Calculated properties

| Crystal | Space group | Functional | Remark | Formation energy from the elements [eV atom⁻¹] | expt. |
|---|---|---|---|---|---|
| YScZr6Cu4 | I4mm | PBEsol | - | -0.11 | - |
| corundum-type Ti₂O₃ | R3̄c, no. 167 | HSE06 | doubtful: it includes the strain energy of another functional's geometry | -3.05 | formation enthalpy = -1520.9 kJ/mol (β, 298 K) |
| cubic MgRhCuSn | F4̄3m, no. 216 | BEEF-vdW | doubtful: it includes the strain energy of another functional's geometry | -0.31 | - |
| trigonal BaSrTiMnSe₆ | P3m1, no. 156 | HSE06 | doubtful: it includes the strain energy of another functional's geometry | -1.35 | - |
| LiCu3ZrSe4 | P-43m | HSE06 | - | -0.91 | - |
| YZnSbO | P4/nmm | MACE-MPA-0 (machine-learned potential) | - | -1.72 | - |
| orthorhombic Zr₄Cu₂Au₂AlGa₃ | Cmm2, no. 35 | r2SCAN+SOC | - | -0.55 | - |
| monoclinic BaCaRu₃O₁₀ | Cm, no. 8 | SevenNet-0 (machine-learned potential) | - | -1.47 | - |